Calculated properties

clean (110) surface of GaAs, surface As atom (bonded to 3 Ga, and to Ti of the adsorbate; 0.2 Å below the adsorbate-free surface's top heavy atom) beside the adsorbed product of the step Ti(NMe2)4 → Ti(NMe2)3* + NMe2*, at a coverage of 0.74/nm² by r2SCAN ΔSCF on r2SCAN+rVV10 geometries (remark: its lab check passed, but had no case like this; the product may have lower forms) => As 3d5/2 binding energy shift relative to the substrate peak 0.02 eV, As 3d5/2 core-level shift excluding final-state screening, relative to the same line of the substrate -0.09 eV, final-state term of ΔEB(As 3d5/2) relative to the substrate peak 0.11 eV